Calculated properties

The band of the rock of SiH2 bonded to Cl and Si (mixed with the motion of the slab's own bonds; Si-Cl stretch of Cl bonded to Si; one mode per cell) at the reacting site after the step SiH2Cl2(g) → SiH2Cl* + Cl* (at two bonded surface atoms (bare Si and bare Si)) on otherwise hydrogen-covered silicon (110) face (slab model with a cell area of 1.3 nm²) was studied in rev-vdW-DF2 (remark: not checked against measurements; the product may have lower forms), where its per-cell infrared absorption intensity for light polarized normal to the surface equals 1.0 km/mol.

Within GGA-PBEsol, the band of the O-H stretch of hydrogen-bonded OH bonded to Si (the higher in wavenumber of 2 such; one mode per cell) at the reacting site after the step O-H* + O-Hf(C5H5)(NMe2)2* → (O)2Hf(C5H5)(NMe2)* + HNMe2 (earlier: HfCp(NMe2)3 binds at O-H and loses NMe2 as HNMe2) on a-SiO2 surface at a coverage of 4.1 OH/nm² (slab model with a cell area of 1.5 nm²) (remark: not checked against measurements; one small patch, and a learned potential made the glass; the product may have lower forms; rough, from few k-points) is found to have an IIR per cell (in-plane, x + y) of 2000 km/mol.

The band of the scissor of NH2 bonded to Si (3 modes per cell) at the reacting site after the step N-H* + Hf(MeCp)2Me(OMe) → N-Hf(MeCp)2(OMe)* + CH4 on β-Si3N4(0001) with 6.0 NH2 and 6.0 NH per nm² (1.5 nm² cell) was studied in GGA-PBEsol (remark: not checked against measurements; the product may have lower forms; rough, from few k-points), where its IIR per cell (in-plane, x + y) equals 25 km/mol.